Calculated properties

| crystal | symmetry | case | method | result |
|---|---|---|---|---|
| Ga2TeSe2 | Cc | - | r²SCAN+rVV10 shifted to the HSE06 gap | refractive index at 589 nm (along a) 3.04; refractive index at 589 nm (perpendicular to the ab plane) 3.17; refractive index at 589 nm (along b) 3.20 |
| AgMgP | P6<sub>3</sub>/mmc, no. 194 | - | DFT-r2SCAN | field gradient Vzz (P) -3.19 ×10²¹ V/m²; field gradient's asymmetry (P) 0.00 |
| La2CuBi4 | P-4m2 | - | r²SCAN+rVV10 | electrons per atom (filled shells, La 5d) 2.2; electrons per atom (filled shells, La 4f) 0.2; band centre from the Fermi level (filled shells, La 4f) -1.23 eV; electrons per atom (filled shells, Cu 3d) 9.7; band centre from the Fermi level (filled shells, Cu 3d) -3.14 eV; electrons per atom (filled shells, Bi 6s) 1.7 |
| CsHg2Br4 | P1 | - | r²SCAN+rVV10 | nearest neighbours (Hg–Br) 2.48 Å; nearest neighbours (Hg–Hg) 2.59 Å; nearest neighbours (Cs–Br) 3.54 Å |
| C<sub>22</sub>H<sub>15</sub>NOS | P-1, no. 2 | - | r²SCAN+rVV10 | quadrupole coupling size (N) 3.58 MHz; highest NQR line (N) 2.99 MHz; field gradient Vzz (S) 17.3 ×10²¹ V/m²; field gradient's asymmetry (S) 0.85; quadrupole coupling size (S) 29.0 MHz; highest NQR line (S) 16.1 MHz |
| RuCoSb<sub>6</sub> | C2/m, no. 12 | Ru-99 Mossbauer data | DFT-r2SCAN | isomer shift against Ru metal (Ru) -0.46 mm/s; quadrupole coupling (Ru) 0.26 mm/s; field gradient Vzz (Ru) 3.32 ×10²¹ V/m²; field gradient's asymmetry (Ru) 0.17 |
| Fe<sub>3</sub>Mn<sub>5</sub> | Cmmm, no. 65 | - | DFT-r2SCAN | wavelength (dip in reflectance) 480 nm; reflectance (dip in reflectance) 53 % |
| PaTl<sub>2</sub>Sb<sub>2</sub>S<sub>6</sub> | C2/m, no. 12 | - | r²SCAN+rVV10 shifted to the HSE06 gap | computed onset above band gap 0.17 eV; onset of direct absorption at 10 per μm 3.44 eV; direct absorption at 589 nm 2.8 per μm; efficiency of an ideal solar cell 0.5 μm thick by direct absorption 20.0 % |
| Cu<sub>2</sub>Pd<sub>9</sub>Co | P4/mmm, no. 123 | - | DFT-r2SCAN | states at the Fermi level per eV per atom of its element (Co 3d) 0.61; states at the Fermi level per eV per atom of its element (Pd 4d) 0.97; states at the Fermi level per eV per atom of its element (Cu 3d) 0.16 |
| Tc<sub>3</sub>K<sub>2</sub>Se<sub>6</sub> | C2/c, no. 15 | - | DFT-r2SCAN | energy of formation -0.9 eV per atom |
| K<sub>2</sub>CaZr(C<sub>2</sub>O<sub>4</sub>)<sub>4</sub>·8H<sub>2</sub>O | I-4, no. 82 | - | r²SCAN+rVV10 | mean electron mass 14.00 electron masses |
| V<sub>5</sub>C<sub>2</sub> | C2/c, no. 15 | - | DFT-r2SCAN | mean interband ε2 from 800 to 2500 nm 53 |